Computed values

[DFT-r2SCAN] C1 Ni1 Y1 (P4₂/mmc, tetragonal): ħω_max = 110 meV
[r2SCAN + spin-orbit coupling] F6 O6 Sb4 Zn3 (I4̄3m, cubic), free holes: Seebeck coefficient at 900 K and a carrier concentration of 1e+18 cm⁻³ = 812 μV/K, Seebeck coefficient at 900 K and a carrier concentration of 1e+19 cm⁻³ = 614 μV/K, Seebeck coefficient at 900 K and a carrier concentration of 1e+20 cm⁻³ = 416 μV/K, Seebeck coefficient at 900 K and a carrier concentration of 1e+21 cm⁻³ = 217 μV/K
[DFT-r2SCAN] C4 La1 N8 Rb1 Si1 (I4̄, tetragonal): ν of the strongest IR band = 2176 cm^-1, infrared intensity I_IR of the strongest IR-active phonon = 11163 km/mol, total IR intensity = 17424 km/mol, highest polar LO phonon frequency = 2256 cm^-1
[DFT-r2SCAN] ordered GaAs₀.₂₅P₀.₇₅ (P4̄3m, cubic), at T = 300 K: 3rd-order/2nd-order force ratio in percent for thermal displacements with classical statistics = 16, Γ_4ph as a percentage of Γ_total for heat-carrying phonons = 9, off-diagonal contribution to lattice thermal conductivity in percent = 0.00
[HSE06 + spin-orbit coupling] Ge3 Na1 P3 (Pmc2₁, orthorhombic), electrons in the conduction band: Seebeck coefficient at 600 K and a carrier concentration of 1e+18 cm⁻³ = -484 μV/K, Seebeck coefficient at 600 K and a carrier concentration of 1e+19 cm⁻³ = -292 μV/K, Seebeck coefficient at 600 K and a carrier concentration of 1e+20 cm⁻³ = -156 μV/K, Seebeck coefficient at 600 K and a carrier concentration of 1e+21 cm⁻³ = -116 μV/K
[DFT-r2SCAN] spinel magnesium thiochromite, at T = 300 K: phononic part of the thermal conductivity = 21 W/(m·K), isotope-pure lattice thermal conductivity (LTC) = 21 W/(m·K), lattice thermal conductivity at a crystallite size of 100 nm = 9.1 W/(m·K), lattice thermal diffusivity (D_lat) = 11 mm²/s, isochoric heat capacity per unit volume = 1.92 MJ/(m³ K), heat-capacity-weighted mean anharmonic linewidth relative to frequency (%) = 0.43
[r2SCAN+rVV10] Ba1 Ca1 O1 Sb2 Sr2 (I4mm, tetragonal): Ba-projected ⟨ω_ph⟩ = 82 cm^-1, Sr-projected ⟨ω_ph⟩ = 125 cm^-1, Ca-projected ⟨ω_ph⟩ = 140 cm^-1, Sb-projected ⟨ω_ph⟩ = 94 cm^-1, O-projected ⟨ω_ph⟩ = 308 cm^-1
[HSE06 + spin-orbit coupling] Al1 P3 Si1 (Pnma, orthorhombic), free holes: max. power factor/τ (T = 300 K) = 11 ×10¹⁰ W/(m K² s), max. power factor/τ (T = 600 K) = 23 ×10¹⁰ W/(m K² s), max. power factor/τ (T = 900 K) = 33 ×10¹⁰ W/(m K² s)
[DFT-r2SCAN] Co1 Ni4 (R3̄m, rhombohedral): average linear thermal expansion coefficient at 300 K = 11.4 ×10⁻⁶ K⁻¹, average linear thermal expansion coefficient between 300 and 1000 K = 12.2 ×10⁻⁶ K⁻¹, coefficient of thermal expansion at 300 K in the full quasiharmonic approximation = 12.1 ×10⁻⁶ K⁻¹, electronic contribution to the thermal expansion coefficient = 0.1 ×10⁻⁶ K⁻¹, mean Gruneisen coefficient γ(300 K) = 1.96, thermal pressure slope α_V·K_T at 300 K = 7.3 MPa/K
[DFT-r2SCAN] Ba2 In1 O6 Os1 (Fm3̄m, cubic): root-mean-square displacement of Ba along one axis at 298 K = 0.076 angstrom, root-mean-square displacement of In along one axis at 298 K = 0.055 angstrom, root-mean-square displacement of Os along one axis at 298 K = 0.049 angstrom, root-mean-square displacement of O along one axis at 298 K = 0.094 angstrom
[DFT-r2SCAN] wurtzite cadmium telluride: Kurtz–Perry effective second-harmonic generation coefficient d_KP = 34.7 pm/V, maximum SHG coefficient d for parallel pump and harmonic polarizations = 70.7 pm/V, Miller δ = 0.141 pm/V
[DFT-r2SCAN] β-zirconium molybdate, at T = 300 K: 50% thermal conductivity accumulation frequency at 100 nm grain size = 81 cm^-1, 90% thermal conductivity accumulation frequency at 100 nm grain size = 589 cm^-1